C10H6Se2 [P-1, triclinic]; HSE06+D3; crystal density 2.141 g/cc; average distance from each atom to its closest neighbor 1.237 Å; cell parameter a 5.769 Å; lattice parameter b 7.914 Å; cell length c 9.973 Å; avg. NN distance at the Se site (2 neighbors) 1.874 Å
NdS3 [Cmcm, orthorhombic]; rev-vdW-DF2; crystal density 4.889 g/cc; average distance from each atom to its closest neighbor 2.715 Å; cell parameter a 3.751 Å; lattice parameter b 23.22 Å; cell length c 3.751 Å; average S-site bond length (first coordination sphere) 2.769 Å
Y3O2 [R-3m]; r2SCAN; crystal density 5.518 g/cc; average distance from each atom to its closest neighbor 2.441 Å; cell parameter a 3.496 Å; cell length c 25.47 Å; avg. NN distance at the O site (6 neighbors) 2.464 Å
Lu2Pt5Si2 [P4/mmm, tetragonal]; PBEsol; crystal density 15.56 g/cc; average distance from each atom to its closest neighbor 2.553 Å; cell parameter a 4.074 Å; cell length c 8.883 Å; average Lu-site bond length (first coordination sphere) 3.020 Å
NaCdCl3 [R-3]; PBEsol; crystal density 3.287 g/cc; average distance from each atom to its closest neighbor 2.622 Å; cell parameter a 6.750 Å; cell length c 18.57 Å; avg. NN distance at the Cl site (4 neighbors) 2.718 Å
TiRuCoAl [Pmmm, orthorhombic]; PBEsol; crystal density 7.615 g/cc; average distance from each atom to its closest neighbor 2.553 Å; cell parameter a 3.030 Å; lattice parameter b 4.109 Å; cell length c 4.113 Å; avg. NN distance at the Ti site (8 neighbors) 2.554 Å
Ge2STe [Pmc2_1, orthorhombic]; PBEsol; crystal density 5.448 g/cc; average distance from each atom to its closest neighbor 2.524 Å; cell parameter a 3.882 Å; lattice parameter b 5.859 Å; cell length c 8.171 Å; average Ge-site bond length (first coordination sphere) 2.855 Å
RuCu3Al3 [R3m]; r2SCAN; crystal density 6.614 g/cc; average distance from each atom to its closest neighbor 2.562 Å; cell parameter a 2.762 Å; cell length c 42.48 Å; avg. NN distance at the Ru site (12 neighbors) 2.664 Å
RuNiAl [P3m1, trigonal]; PBEsol; crystal density 7.996 g/cc; average distance from each atom to its closest neighbor 2.514 Å; cell parameter a 2.692 Å; cell length c 12.36 Å; avg. NN distance at the Ru site (12 neighbors) 2.643 Å
SeOH2 [Pca2_1, orthorhombic]; HSE06+D3; crystal density 3.003 g/cc; average distance from each atom to its closest neighbor 1.232 Å; cell parameter a 4.322 Å; lattice parameter b 7.073 Å; cell length c 7.018 Å; average H-site bond length (first coordination sphere) 1.232 Å
SbAs [Pmma, orthorhombic], Pmma ordered phase, 33% dissimilar pairs; r2SCAN+D3(BJ); crystal density 6.227 g/cc; average distance from each atom to its closest neighbor 2.693 Å; vs experiment: SbAs (allemontite, R-3m): density = 6 g/cm³
Rh2Zn3Pt3 [C222]; r2SCAN; crystal density 14.39 g/cc; average distance from each atom to its closest neighbor 2.666 Å; cell parameter a 5.506 Å; lattice parameter b 7.617 Å; cell length c 5.432 Å; avg. NN distance at the Zn site (12 neighbors) 2.721 Å
Mg2ZnHg3O6 [C2/m, monoclinic]; PBEsol; crystal density 8.447 g/cc; average distance from each atom to its closest neighbor 2.009 Å; cell parameter a 5.539 Å; lattice parameter b 9.592 Å; cell length c 6.284 Å; ∠(a, c) of the conventional cell 107.1 °
LaAu4Ge3 [P4/mmm]; r2SCAN; crystal density 11.62 g/cc; average distance from each atom to its closest neighbor 2.673 Å; cell parameter a 4.538 Å; cell length c 7.938 Å; average Ge-site bond length (first coordination sphere) 2.631 Å
Cs2NaIrO6 [Fm-3m, cubic]; PBEsol; crystal density 6.016 g/cc; average distance from each atom to its closest neighbor 2.157 Å; cell parameter a 8.604 Å; avg. NN distance at the Na site (6 neighbors) 2.443 Å
NdTeF [P4/nmm, tetragonal]; PBEsol; crystal density 7.503 g/cc; average distance from each atom to its closest neighbor 2.751 Å; cell parameter a 4.147 Å; cell length c 7.486 Å; avg. NN distance at the Nd site (4 neighbors) 2.531 Å; vs experiment: a = 4.487, c = 7.345 Å (PbFCl type)